{"formula": "CsPtF6", "sg": "R-3m", "case": "(11-20) surface, 12.0 Å film", "xc": "HSEsol+SOC", "electronic DOS in a window of about ±0.2 eV centered on the Fermi energy [states/eV per atom]": 0.694}
{"formula": "Ag2ZnGeTe4", "sg": "I-42m", "xc": "r²SCAN+SOC", "electronic DOS in a window of about ±0.4 eV centered on the Fermi energy [states/eV per atom]": 0.137}
{"formula": "HgGa2Se2", "case": "(010) film, t_film ≈ 9 Å, surface ∥ parent {11-20}_hex, S replacing the outermost Se", "xc": "DFT (LDA)", "ionization potential [eV]": 5.18}
{"formula": "Pd6Au5Ag", "sg": "P2/m", "case": "(001) surface, 20.6 Å film", "xc": "PET-MAD-S 1.6 (machine-learned potential)", "surface energy per unit area [J/m²]": 1.20}
{"formula": "HfFeIrGa", "sg": "F-43m", "case": "(110) surface plane, 6.5 Å thick film", "xc": "HSE03", "magnetic moment [Bohr magnetons per atom]": 0.53}
{"formula": "CaNi5Al7", "sg": "Imm2", "case": "neutral point defect Ca(Al) (next to 5 Al, 2 Ca and 5 Ni), 26-atom host supercell, chemical potentials taken from the elemental phases", "xc": "hybrid DFT (HSE06)", "remark": "doubtful: it includes the strain energy of another functional's geometry", "energy of formation [eV]": 2.86}
{"formula": "ZrNb3Al2C2", "sg": "P3m1", "case": "(11-20) surface, 7.8 Å film", "xc": "PET-OMAD-S (machine-learned potential)", "surface energy per unit area [J/m²]": 2.49}
{"formula": "TaNb7N5", "sg": "Amm2", "case": "neutral Nb vacancy (site 2 of 4), 26-atom cell", "xc": "BEEF-vdW", "electronic DOS in a window of about ±0.4 eV centered on the Fermi energy [states/eV per atom]": 0.510}
{"formula": "Rh3Ni", "sg": "Pmmm", "case": "(110) surface plane, 8.6 Å thick film", "xc": "hybrid DFT (HSE06)", "electronic DOS in a window of about ±0.2 eV centered on the Fermi energy [states/eV per atom]": 0.878}
{"formula": "Ca2Ag3AuGe2S4Se4", "sg": "P2", "xc": "PBEsol+D3(BJ)", "electron effective mass [m0]": 0.30}
{"formula": "Al2InGa3As2Sb4", "sg": "C2", "xc": "r²SCAN+D3(BJ)-ATM+SOC", "remark": "doubtful: it includes the strain energy of another functional's geometry", "enthalpy of formation [eV/atom]": 0.05}
{"formula": "Rb3O4F", "sg": "I4/mmm", "case": "(100) surface plane, 8.1 Å thick film", "xc": "r²SCAN+D3(BJ)", "remark": "doubtful: it includes the strain energy of another functional's geometry", "surface energy per unit area [J/m²]": 0.39}